DFT results

Compound; Symmetry; Method; Result
intermetallic Nb5Ni; P4/mmm, #123; SevenNet-l3i5 (machine-learned potential); "second-order elastic constant C44 27.89 GPa; ν_H 0.409; isotropic aggregate V_P 5.031 km/s; v_t (polycrystal) 1.977 km/s; elastic Debye temperature θ_D 258.7 K"
Al2NP; P3m1, #156; PBEsol; "second-order elastic constant C44 48.86 GPa; ν_H 0.295; empirically estimated Vickers hardness 8.382 GPa; isotropic aggregate V_P 8.336 km/s; v_t (polycrystal) 4.494 km/s; elastic Debye temperature θ_D 606.3 K"